DFT results

Task: estimate the DFT (r2SCAN) result for a Zn atom (bonded to 4 O; 3.53 Å from the defect) at an O vacancy holding one H (charge -1; as H on metal; the missing O was bonded to 4 Zn; nearest metals Zn at 1.8 Å, Zn at 1.8 Å, Zn at 2.0 Å, Zn at 2.2 Å and Ga at 3.1 Å) in amorphous Ga-Zn oxide (Ga:Zn = 1:2) (remark: such values missed their lab check; a learned potential made the glass; it may ionize in a larger cell; metals trap two of the electrons, and in HSE06 such forms are almost never as stable as charge +1).
Answer: quadrupole coupling C_Q of ⁶⁷Zn -19.6 MHz and field-gradient asymmetry η 0.84

Q: What does DFT (r2SCAN) give for a Zn atom (bonded to 4 O; 3.27 Å from the defect) at interstitial H (charge -1; as H on metal; nearest metals Zn at 1.7 Å, Zn at 1.8 Å, Zn at 2.8 Å, Zn at 3.3 Å and Zn at 3.4 Å) in amorphous gallium-zinc oxide (1:5 Ga:Zn) (remark: such values missed their lab check; a learned potential made the glass; usually not the lowest form at this charge)?
A: The quadrupole coupling C_Q of ⁶⁷Zn is 19.4 MHz and the field-gradient asymmetry η is 0.74.